According to rev-vdW-DF2, substitutional Br at the Si site 5.4 Å below the Sc-terminated ScSi(010) surface (axes c < a < b) has a signed vertical distance of Br above the clean slab's top atoms of -4.72 Å, an off-center displacement of Br of 0.66 Å, a shortest Br–Sc distance of 2.50 Å, a shortest Br–Si distance of 3.00 Å, a QTAIM charge of Br of -0.95 e and a maximum host-atom displacement of 0.40 Å.